Calculated properties

compound	case	method	remark	result
amorphous InGaZnO4 of low density (5.53 g/cm³)	O atom (bonded to 1 In and 2 Ga; 2.75 Å from the defect) at interstitial H (charge -1; as H on metal; nearest metals Ga at 1.5 Å, Ga at 2.5 Å, Zn at 2.8 Å, Ga at 3.3 Å and Ga at 3.4 Å)	LAK on r2SCAN geometries	such values missed their lab check; a learned potential made the glass; usually not the lowest form at this charge; includes a lasting rearrangement of the glass	¹⁷O quadrupolar coupling constant C_Q 5.58 MHz
amorphous In-Ga-Zn-O (In:Ga:Zn = 1:3:2)	O atom (bonded to 1 In, 1 Ga and 1 Zn at 1.82 to 2.12 Å), non-defective cell, melt-quench realization 3	LAK on r2SCAN geometries	such values missed their lab check; a learned potential made the glass	¹⁷O quadrupolar coupling constant C_Q 5.25 MHz
amorphous In-Zn-O with In:Zn = 2:1	O atom (bonded to 1 In and 2 Zn; 3.65 Å from the defect) at an O vacancy holding one H (charge -1; as H on metal; the missing O was bonded to 3 In and 1 Zn; nearest metals Zn at 1.8 Å, In at 1.8 Å, In at 2.2 Å, Zn at 2.9 Å and In at 3.2 Å)	HSE06 on r2SCAN geometries	such values missed their lab check; a learned potential made the glass; it may ionize in a larger cell; metals trap two of the electrons, and in HSE06 such forms are almost never as stable as charge +1	¹⁷O quadrupolar coupling constant C_Q 3.98 MHz
amorphous In-Ga-Zn-O (In:Ga:Zn = 2:2:1)	O atom (bonded to 2 Ga and 1 Zn; 3.50 Å from the defect) at interstitial H (charge -1; as a hydroxyl; nearest metals Zn at 2.5 Å, In at 2.7 Å, In at 2.8 Å, Ga at 2.9 Å and Zn at 2.9 Å)	LAK on r2SCAN geometries	such values missed their lab check; a learned potential made the glass; it may ionize in a larger cell; metals trap two of the electrons, and in HSE06 such forms are almost never as stable as charge +1; includes a lasting rearrangement of the glass	¹⁷O quadrupolar coupling constant C_Q 3.77 MHz
amorphous In-Ga-Zn-O (In:Ga:Zn = 4:1:1)	O atom (bonded to 4 In; to 3 In without the defect; 2.67 Å from the defect) at an O vacancy holding one H (charge +1; as H on metal; the missing O was bonded to 4 In; nearest metals In at 2.0 Å, In at 2.1 Å, In at 2.2 Å, In at 2.8 Å and In at 3.7 Å)	LAK on r2SCAN geometries	such values missed their lab check; a learned potential made the glass	¹⁷O quadrupolar coupling constant C_Q -2.57 MHz
amorphous In-Ga-Zn-O (In:Ga:Zn = 3:1:1)	O atom (bonded to 3 In and 1 Ga; 1.86 Å from the defect) at an O vacancy (charge +2; the missing O was bonded to 2 In and 1 Ga; nearest metals Ga at 1.9 Å, In at 2.2 Å, In at 2.2 Å, In at 3.4 Å and In at 3.8 Å)	r²SCAN	such values missed their lab check; a learned potential made the glass; includes a lasting rearrangement of the glass	¹⁷O quadrupolar coupling constant C_Q 3.18 MHz; EFG asymmetry parameter η 0.20
amorphous In-Ga-Zn oxide (In:Ga:Zn = 5:1:6)	O atom (bonded to 2 In and 1 Zn; 3.75 Å from the defect) at interstitial H (charge -1; as H on metal; nearest metals In at 1.9 Å, In at 2.0 Å, In at 2.2 Å, Zn at 2.9 Å and In at 3.5 Å)	HSE06 on r2SCAN geometries	such values missed their lab check; a learned potential made the glass; usually not the lowest form at this charge; includes a lasting rearrangement of the glass	¹⁷O quadrupolar coupling constant C_Q 2.95 MHz
amorphous In-Ga-Zn-O (In:Ga:Zn = 1:1:4)	O atom (bonded to 1 In and 3 Zn at 1.94 to 2.13 Å), non-defective cell, melt-quench realization 2	LAK on r2SCAN geometries	such values missed their lab check; a learned potential made the glass	¹⁷O quadrupolar coupling constant C_Q -2.48 MHz
amorphous In-Ga-Zn-O (In:Ga:Zn = 2:1:1)	O atom (bonded to 1 In, 1 Ga and 1 Zn at 1.89 to 2.12 Å), non-defective cell, melt-quench realization 3	r2SCAN with semicore states	such values missed their lab check; a learned potential made the glass	¹⁷O quadrupolar coupling constant C_Q 6.54 MHz
amorphous In-Ga-O with In:Ga = 1:2	O atom (bonded to 2 In and 1 Ga at 2.01 to 2.11 Å), non-defective cell, melt-quench realization 1	LAK on r2SCAN geometries	such values missed their lab check; a learned potential made the glass	¹⁷O quadrupolar coupling constant C_Q 4.86 MHz